First-principles data

single Pb atom on freestanding 1H-TaS₂ monolayer with one S vacancy in the top S layer, at the transition state for passing through by rev-vdW-DF2 -> h above the central plane of the sheet -1.54 angstrom, atoms-in-molecules (AIM) charge on Pb 0.67 e, Hirshfeld moment on Pb 0.00 μ_B, net spin magnetization 0 μ_B, nearest-neighbour Pb–S distance 2.49 angstrom, nearest-neighbour Pb–Ta distance 2.93 angstrom
isolated Cu atom on substrate-free 1H-WSe₂ single layer with a same-side Se vacancy pair on nearest-neighbour sites of the upper face, where it lands from above by r2SCAN+rVV10 (remark: this method missed its lab check) -> h above the central plane of the sheet 1.70 angstrom
one Hf atom on free-standing monolayer 1T-ZrS2 with one S vacancy in the upper face, where it lands from below by r2SCAN+rVV10 (remark: this method missed its lab check) -> h above the central plane of the sheet -2.17 angstrom
one Cr atom on suspended single-layer 1H-WSe₂ with one O substituting for Se on the upper side, at the transition state for passing through by r2SCAN+rVV10 -> h above the central plane of the sheet -1.09 angstrom, atoms-in-molecules (AIM) charge on Cr 0.82 e, Hirshfeld moment on Cr 1.71 μ_B, net spin magnetization 0 μ_B, nearest-neighbour Cr–W distance 2.27 angstrom, nearest-neighbour Cr–Se distance 2.31 angstrom
one Mo atom on defective free-standing monolayer 1H-MoS₂ (a single V_S in the upper face) under 6% biaxial tension, where it lands from below by r2SCAN+rVV10 (remark: this method missed its lab check) -> h above the central plane of the sheet -1.14 angstrom
one Mo atom on free-standing monolayer GaSe with one Se vacancy in the upper face, at its deepest site by r2SCAN+rVV10 -> h above the central plane of the sheet 0.13 angstrom, atoms-in-molecules (AIM) charge on Mo 0.19 e, Hirshfeld moment on Mo 1.30 μ_B, net spin magnetization 2 μ_B, nearest-neighbour Mo–Ga distance 2.47 angstrom, nearest-neighbour Mo–Se distance 2.74 angstrom
one Cr atom on free-standing monolayer GaS with one S vacancy in the upper face, where it lands from above by r2SCAN+rVV10 (remark: this method missed its lab check) -> h above the central plane of the sheet 2.73 angstrom
one Sn atom on free-standing monolayer 1H-WSe2 with one W vacancy, where it lands from below by r2SCAN+rVV10 (remark: this method missed its lab check) -> h above the central plane of the sheet -2.95 angstrom
single Ti atom on freestanding 1H-WS₂ monolayer with one S vacancy in the top S layer, at the transition state for passing through by r2SCAN+rVV10 -> h above the central plane of the sheet 0.57 angstrom, atoms-in-molecules (AIM) charge on Ti 1.19 e, Hirshfeld moment on Ti 0.00 μ_B, net spin magnetization 0 μ_B, nearest-neighbour Ti–W distance 2.41 angstrom, nearest-neighbour Ti–S distance 2.42 angstrom
one Au atom on free-standing monolayer 1H-MoS2 with a vacancy of one Mo and three of its S neighbours (cut from the upper face), where it lands from above by r2SCAN+rVV10 (remark: this method missed its lab check) -> h above the central plane of the sheet 1.44 angstrom
one Al atom on free-standing monolayer InSe with one Se vacancy in the upper face, where it lands from above by r2SCAN+rVV10 (remark: this method missed its lab check) -> h above the central plane of the sheet 3.99 angstrom
isolated K atom on substrate-free 1H-WS₂ single layer with a same-side S vacancy pair on nearest-neighbour sites of the upper face, where it lands from below by r2SCAN+rVV10 (remark: this method missed its lab check) -> h above the central plane of the sheet -3.25 angstrom
one Ru atom on suspended single-layer 1H-WSe₂ with one O substituting for Se on the upper side, at the transition state for passing through by r2SCAN+rVV10 -> h above the central plane of the sheet 0.41 angstrom, atoms-in-molecules (AIM) charge on Ru 0.00 e, Hirshfeld moment on Ru 0.00 μ_B, net spin magnetization 0 μ_B, nearest-neighbour Ru–W distance 2.30 angstrom, nearest-neighbour Ru–Se distance 2.41 angstrom
one Ni atom on free-standing monolayer h-BN with a Stone-Wales defect, at its deepest site by r2SCAN+rVV10 (remark: the atom heals the defect) -> h above the central plane of the sheet 1.80 angstrom, atoms-in-molecules (AIM) charge on Ni 0.16 e, Hirshfeld moment on Ni 0.02 μ_B, net spin magnetization 0 μ_B, nearest-neighbour Ni–N distance 1.84 angstrom
isolated Ir atom on substrate-free 1H-WSe₂ single layer with a same-side Se vacancy pair on nearest-neighbour sites of the upper face, at the transition state for passing through by r2SCAN+rVV10 -> h above the central plane of the sheet -2.23 angstrom, atoms-in-molecules (AIM) charge on Ir -0.18 e, Hirshfeld moment on Ir 0.51 μ_B, net spin magnetization 1 μ_B, nearest-neighbour Ir–Se distance 2.30 angstrom, nearest-neighbour Ir–W distance 2.36 angstrom
W/h-BN free-standing monolayer with a pentagon-heptagon grain boundary, tilt angle 21.8°, homoelemental N-N bonds (one W atom), at its deepest site by r2SCAN+rVV10 -> h above the central plane of the sheet -1.08 angstrom, atoms-in-molecules (AIM) charge on W 1.52 e, Hirshfeld moment on W 1.70 μ_B, net spin magnetization 2 μ_B, nearest-neighbour W–N distance 1.96 angstrom, nearest-neighbour W–B distance 2.10 angstrom
one Co atom on free-standing monolayer h-BN with a Stone-Wales defect, at its deepest site by r2SCAN+rVV10 (remark: the atom heals the defect) -> h above the central plane of the sheet 1.84 angstrom, atoms-in-molecules (AIM) charge on Co 0.12 e, Hirshfeld moment on Co 2.78 μ_B, net spin magnetization 3 μ_B, nearest-neighbour Co–B distance 2.32 angstrom, nearest-neighbour Co–N distance 2.34 angstrom
Ti single atom + V_S(top) in free-standing GaS monolayer, where it lands from above by r2SCAN+rVV10 (remark: this method missed its lab check) -> h above the central plane of the sheet 2.84 angstrom
isolated Rh atom on substrate-free 1H-MoS₂ single layer with a same-side S vacancy pair on nearest-neighbour sites of the upper face, at the transition state for passing through by r2SCAN+rVV10 -> h above the central plane of the sheet -1.91 angstrom, atoms-in-molecules (AIM) charge on Rh 0.19 e, Hirshfeld moment on Rh 0.35 μ_B, net spin magnetization 1 μ_B, nearest-neighbour Rh–S distance 2.17 angstrom, nearest-neighbour Rh–Mo distance 2.26 angstrom
one Nb atom on suspended single-layer 1H-TaS₂ with one O substituting for S on the upper side, where it lands from above by rev-vdW-DF2 (remark: the same calculation in r2SCAN+rVV10 missed its lab check) -> h above the central plane of the sheet 2.11 angstrom
one V atom on free-standing monolayer 1T-SnS2 with one S vacancy in the upper face, at its deepest site by r2SCAN+rVV10 -> h above the central plane of the sheet -0.06 angstrom, atoms-in-molecules (AIM) charge on V 1.37 e, Hirshfeld moment on V 2.32 μ_B, net spin magnetization 3 μ_B, nearest-neighbour V–S distance 2.42 angstrom, nearest-neighbour V–Sn distance 3.03 angstrom
one Ga atom on free-standing monolayer 1T-HfS2 with one S vacancy in the upper face, where it lands from above by r2SCAN+rVV10 (remark: this method missed its lab check) -> h above the central plane of the sheet 2.63 angstrom
one Ir atom on freestanding single-layer h-BN with an isolated N monovacancy, where it lands from above by r2SCAN+rVV10 (remark: this method missed its lab check) -> h above the central plane of the sheet 1.45 angstrom
one Mo adatom on free-standing monolayer 1T-PtSe₂ with one Pt vacancy, at its deepest site by r2SCAN+rVV10 (remark: a much deeper state that heals the lattice may be missing; a lower state that displaces an atom of the sheet isn't counted) -> h above the central plane of the sheet 0.22 angstrom, atoms-in-molecules (AIM) charge on Mo 1.20 e, Hirshfeld moment on Mo 1.66 μ_B, net spin magnetization 2 μ_B, nearest-neighbour Mo–Se distance 2.46 angstrom